First-principles data

With r2SCAN, we obtain for wz-GaN with a cation-site La concentration of 33.3% ((0001) epitaxial film, +1% biaxial strain, alloy modeled by one Ga32La16N48 SQS) (remark: the same calculation in HSE06 missed its lab check) a calculated bandgap energy (counting any defect levels) of 1.49 eV.

Calculations on polar orthorhombic (Pca21) Hf0.5Zr0.5O2 with Ga on 6.25% of the cation sites and compensating vacancies on 1.56% of the O sites (film orientation (001), biaxial strain +1%, one Hf15Zr15Ga2O63 SQS, switching path: uniform, via tetragonal) with HSE06 on r2SCAN+rVV10 geometries (remark: the tetragonal structure is distorted) yield a calculated bandgap energy (at the transition state) of 5.17 eV.

With r2SCAN+rVV10, we obtain for anatase-phase TiO2 (pseudomorphic (001) layer, equibiaxial strain -2%, crystal symmetry I41/amd) (remark: not checked against measurements) a calculated bandgap energy of 2.75 eV.

Calculations on the (010) 180° DW in polar Pca21-phase ZrO2 (with the tetragonal pattern reversed and the polar layers shifted by half a cell, strained across the polar axis by +1.5% along a and 0% along b) with HSE06 on r2SCAN+rVV10 geometries (remark: not checked against measurements) yield a calculated bandgap energy (of a single domain, on the supercell's k-mesh) of 5.50 eV, a calculated bandgap energy (with the walls, on the supercell's k-mesh) of 5.36 eV, a VBM energy measured from the VBM of a single domain of 0.08 eV and a conduction band edge energy referenced to the single-domain conduction band edge of -0.06 eV.

Calculations on indium and niobium co-doped HfO2, antipolar orthorhombic phase (Pbca), at 12.5% and 12.5% of cation sites, respectively (0 GPa, Hf24In4Nb4O64 quasirandom supercell, single configuration) with r2SCAN (remark: not checked against measurements) yield a calculated bandgap energy (counting any defect levels) of 3.42 eV.

Calculations on polar orthorhombic (Pca21) Hf0.5Zr0.5O2 with Si on 6.25% of the cation sites (0 GPa, Hf15Zr15Si2O64 quasirandom supercell, single configuration) with PBEsol (remark: not checked against measurements) yield a calculated bandgap energy (counting any defect levels) of 3.96 eV.

Calculations on AlN in the flat-layer P6_3/mmc-type hexagonal structure (planarity imposed), 4.17% of cation sites occupied by B (Al46B2N48 SQS supercell, one configuration, coherent with wurtzite (0001) at +2% biaxial strain) with LDA (remark: the same calculation in HSE06 missed its lab check) yield a calculated bandgap energy (counting any defect levels) of 3.44 eV.

With HSE06 on r2SCAN+rVV10 geometries, we obtain for polar orthorhombic (Pca21) ZrO2 with Mg on 3.12% of the cation sites and compensating vacancies on 1.56% of the O sites ((111)-oriented film at +2% biaxial strain, single Zr31MgO63 special quasirandom structure, lowest unconstrained polarization-switching path found for 32 formula units) a calculated bandgap energy (at the transition state) of 5.53 eV.

Calculations on F-doped rutile TiO2 with 4 F replacing O and 1 Ti vacancy per 16 formula units (most stable configuration found, fully relaxed cell, P1 symmetry) with HSE06 on r2SCAN+rVV10 geometries (remark: not checked against measurements) yield a calculated bandgap energy of 3.57 eV.

Calculations on a superlattice of alternating (110) layers of perovskite SrTiO3 and LaAlO3 (1 and 1 cation planes in turn, stress-free, space group Pmma) with HSE06 on r2SCAN+rVV10 geometries (remark: not checked against measurements) yield a calculated bandgap energy of 4.18 eV.

Calculations on Sn-alloyed SrTiO3 perovskite with 5 Sn on the Ti sublattice per 8 formula units (one SQS supercell relaxed to zero stress, P1 symmetry) with HSE06 on r2SCAN+rVV10 geometries (remark: not checked against measurements; its symmetry isn't settled) yield a calculated bandgap energy of 4.38 eV.

Calculations on monoclinic (P21/c) HfO2 with uncompensated vacancies on 3.12% of the O sites (clamped to the polar phase's (001) plane at 0% biaxial strain, in its own lowest orientation, Hf32O62 cell) with HSE06 on r2SCAN+rVV10 geometries (remark: not checked against measurements) yield a calculated bandgap energy (counting any defect levels) of 1.96 eV.

With HSE06 on r2SCAN+rVV10 geometries, we obtain for wz-Al0.67Sc0.33N with a cation-site Ga concentration of 25% (fully relaxed, one Al20Sc16Ga12N48 SQS, uniform switching through the layered hexagonal (P6_3/mmc) structure) a calculated bandgap energy (at the transition state) of 2.89 eV.

With r2SCAN+rVV10, we obtain for Er-doped tetragonal (P42/nmc) HfO2 with Er on 12.5% of cation sites and compensating vacancies on 3.12% of O sites (0 GPa, Hf28Er4O62 quasirandom supercell, single configuration) (remark: not checked against measurements; the tetragonal cell is distorted, and is tetragonal only on average; 4f levels left out) a calculated bandgap energy (counting any defect levels) of 4.84 eV.

Calculations on wurtzite AlN with O on 6.25% of the anion sites and compensating vacancies on 2.08% of the cation sites ((0001) film at +3% biaxial strain, Al47N45O3 cell) with LDA (remark: the same calculation in HSE06 missed its lab check) yield a calculated bandgap energy (counting any defect levels) of 3.20 eV.

Calculations on polar o-ZrO2 co-doped on the cation sublattice with Al (3.12%) and Ta (3.12%) (0 GPa, Zr30AlTaO64 quasirandom supercell, single configuration) with HSE06 (remark: not checked against measurements) yield a calculated bandgap energy (counting any defect levels) of 5.27 eV.

Calculations on wurtzite-phase AlN in which 4.17% of the anions are replaced by carbon and 4.17% by oxygen (Al48C2N44O2 supercell, cell shape and volume relaxed to zero stress) with HSE06 (remark: this method missed its lab check) yield a calculated bandgap energy (counting any defect levels) of 4.78 eV.

Calculations on La,Al-codoped t-HfO2 (P42/nmc) with 3.12% La and 3.12% Al on the cation sublattice and 1.56% of O sites vacant for charge compensation (0 GPa, Hf30LaAlO63 quasirandom supercell, single configuration) with HSE06 (remark: not checked against measurements; the tetragonal cell is distorted, and is tetragonal only on average) yield a calculated bandgap energy (counting any defect levels) of 5.96 eV.

Calculations on polar orthorhombic (Pca21) Hf0.5Zr0.5O2 with Ti on 6.25% of the cation sites (zero stress, single Hf15Zr15Ti2O64 SQS cell, homogeneous polarization switching with polar and spacer layers interchanged) with HSE06 on r2SCAN+rVV10 geometries (remark: another path to the same state is lower) yield a calculated bandgap energy (at the transition state) of 5.13 eV.

With HSE06 on r2SCAN+rVV10 geometries, we obtain for t-phase ZrO2 (space group P42/nmc) with 6.25 cation% Ti (coherent with the (001) plane of the polar phase at -1% biaxial strain, in its own most stable orientation, one SQS supercell (Zr30Ti2O64)) (remark: not checked against measurements) a calculated bandgap energy (counting any defect levels) of 5.15 eV.

With HSE06 on r2SCAN+rVV10 geometries, we obtain for polar orthorhombic (Pca21) ZrO2 with Ge on 6.25% of the cation sites ((111) film at 0% biaxial strain, one quasi-random Zr30Ge2O64 cell) (remark: not checked against measurements) a calculated bandgap energy (counting any defect levels) of 5.45 eV.

With HSE06 on r2SCAN+rVV10 geometries, we obtain for ZnO (wurtzite) (film orientation (0001), biaxial strain ε = -3%) (remark: this method missed its lab check) a calculated bandgap energy of 2.52 eV.

Calculations on Al/F co-substituted anatase TiO2 with 1 Al on the Ti sublattice and 1 F on the O sublattice per 16 f.u. (most stable of the arrangements considered, mechanically free, symmetry Pm) with PBEsol (remark: not checked against measurements) yield a calculated bandgap energy of 2.16 eV.

With HSE06 on r2SCAN+rVV10 geometries, we obtain for polar orthorhombic (Pca21) Hf0.5Zr0.5O2 with Sc on 6.25% of the cation sites and compensating vacancies on 1.56% of the O sites (coherent with the (111) plane of the polar phase at -1% biaxial strain, in its own most stable orientation, one SQS supercell (Hf15Zr15Sc2O63)) (remark: not checked against measurements) a calculated bandgap energy (counting any defect levels) of 5.02 eV.

Calculations on zincblende Al0.75Sc0.25N with 8.33% Gd cation substitution (0 GPa, Al32Sc12Gd4N48 quasirandom supercell, single configuration) with LDA (remark: the same calculation in HSE06 missed its lab check; 4f levels left out) yield a calculated bandgap energy (counting any defect levels) of 2.60 eV.

Calculations on polar orthorhombic (Pca21) ZrO2 with C on 3.12% of the cation sites (0 GPa, Zr31CO64 quasirandom supercell, single configuration) with HSE06 on r2SCAN+rVV10 geometries (remark: not checked against measurements) yield a calculated bandgap energy (counting any defect levels) of 5.23 eV.

Calculations on wurtzite AlN with La on 25% of the cation sites (stress-free, one quasi-random Al36La12N48 cell) with HSE06 (remark: this method missed its lab check) yield a calculated bandgap energy (counting any defect levels) of 3.14 eV.

With HSE06 on r2SCAN+rVV10 geometries, we obtain for polar orthorhombic (Pca21) ZrO2 with Sc on 6.25% of the cation sites and compensating vacancies on 1.56% of the O sites ((111)-oriented film at -1% biaxial strain, single Zr30Sc2O63 special quasirandom structure, lowest unconstrained polarization-switching path found for 32 formula units) a calculated bandgap energy (at the transition state) of 5.35 eV.

Calculations on wz-GaN with a cation-site Gd concentration of 41.7% (fully relaxed, one Ga28Gd20N48 SQS, uniform switching through the layered hexagonal (P6_3/mmc) structure) with HSE06 on r2SCAN+rVV10 geometries (remark: 4f levels left out) yield a calculated bandgap energy (at the transition state) of 2.09 eV.

Calculations on Mg and Si co-doped wurtzite GaN (8.33% and 8.33% of cation sites, respectively) (unstressed, one Ga40Mg4Si4N48 SQS, +P to −P along the lowest unconstrained path located, 48 f.u. switched) with HSE06 on r2SCAN+rVV10 geometries yield a calculated bandgap energy (at the transition state) of 3.08 eV.

Calculations on orthorhombic Pca2₁ HfO2 (film orientation (001), biaxial strain ε = +3%) with HSE06 on r2SCAN+rVV10 geometries (remark: not checked against measurements) yield a calculated bandgap energy of 6.18 eV.

With LDA, we obtain for t-phase HfO2 (space group P42/nmc) with 6.25 cation% Ti (coherent with the (111) plane of the polar phase at +1% biaxial strain, in its own most stable orientation, one SQS supercell (Hf30Ti2O64)) (remark: not checked against measurements; the tetragonal cell is distorted, and is tetragonal only on average) a calculated bandgap energy (counting any defect levels) of 3.32 eV.